Computed values

Q: What does r²SCAN+rVV10 with HSE06 band edges give for B1 potassium fluoride (100) on an α-SrBr$_2$(001) substrate, lattice match 2?
A: The valence band lineup (film measured from the substrate) is -2.12 eV and the conduction band lineup (film measured from the substrate) is 0.770 eV.

Q: What does r²SCAN+rVV10 give for cubic silver chloride (100) grown on tetragonal potassium tetrachloropalladate(II) (111)?
A: The work of separation is 0.341 J m⁻², the minimum interfacial distance is 2.59 angstrom and the dipole-induced potential shift at the interface is 0.522 eV.

Task: estimate the r²SCAN+rVV10 result for rhombohedral trinickel diselenide (10$\bar{1}$1) grown on orthorhombic molybdenum trioxide (100) (remark: this method failed a lab check: work of separation).
Answer: work of separation 0.576 J m⁻²

Q: What does r²SCAN+rVV10 give for P63/mmc Ru(0001) on Fm-3m K2O(111)?
A: The minimum interfacial distance is 3.20 angstrom and the dipole-induced potential shift at the interface is 3.14 eV.

Q: What does r²SCAN+rVV10 give for Fm-3m CdF2(111) on Fm-3m LiF(100)?
A: The work of separation is 0.430 J m⁻², the minimum interfacial distance is 1.93 angstrom and the dipole-induced potential shift at the interface is 0.388 eV.

Task: estimate the r²SCAN+rVV10 with HSE06 band edges result for cubic strontium fluoride (111) on a L-Mg$_2$NF(001) substrate.
Answer: valence band lineup (film measured from the substrate) -4.93 eV and conduction band lineup (film measured from the substrate) 0.465 eV

Q: What does r²SCAN with HSE06 band edges give for CoSi2 on InAs(001) (remark: this method failed a lab check: a barrier's change between two contacts on one III–V crystal; this method failed a lab check: a barrier's change between two nitrides or other such compounds on Si or Ge)?
A: The E$_c$ − E$_F$ at the interface is -0.308 eV and the E$_F$ − E$_v$ at the interface is 0.558 eV.

Q: What does r²SCAN+rVV10 with HSE06 band edges give for t-ZrO$_2$(001) on a cubic gallium arsenide (100) substrate?
A: The valence band lineup (film measured from the substrate) is -4.53 eV and the conduction band lineup (film measured from the substrate) is -0.139 eV.

Q: What does r²SCAN+rVV10 give for P63/mmc InSe(0001) on Pbam Pb3O4(100), fit 2?
A: The work of separation is 0.272 J m⁻², the minimum interfacial distance is 3.03 angstrom and the dipole-induced potential shift at the interface is 0.00511 eV.

Task: estimate the r²SCAN+rVV10 with HSE06 band edges result for bct indium(001)/rhombohedral Ba$_2$PCl(10$\bar{1}$4) (remark: this method failed a lab check: a barrier's change between two metals on one substrate).
Answer: E$_c$ − E$_F$ at the interface 0.679 eV and E$_F$ − E$_v$ at the interface 1.14 eV

Q: What does r²SCAN+rVV10 with HSE06 band edges give for cubic iron(100)/tetragonal germanium dioxide (100) (remark: this method failed a lab check: a barrier's change between two metals on one substrate)?
A: The E$_c$ − E$_F$ at the interface is -0.145 eV and the E$_F$ − E$_v$ at the interface is 3.89 eV.

Task: estimate the r²SCAN+rVV10 with HSE06 band edges result for monolayer PtTe2 on AuIn2(111) (remark: this method failed a lab check: a barrier's change between two contacts, against spectra).
Answer: E$_c$ − E$_F$ at the interface 0.673 eV and E$_F$ − E$_v$ at the interface -0.0216 eV